DFT results

When Zn2V3O8 (P1) is calculated with r²SCAN+U and HSE06, the maximum longitudinal piezoelectric stress coefficient is 2.62 C/m², the maximum longitudinal piezoelectric strain coefficient is 11.9 pC/N, the maximum shear piezoelectric coefficient d is 13.3 pC/N, the magnitude of the hydrostatic piezoelectric strain constant is 7.4 pC/N, the maximum longitudinal piezoelectric voltage coefficient is 32.0 mV m/N and the largest squared thickness coupling factor is 6.4 %.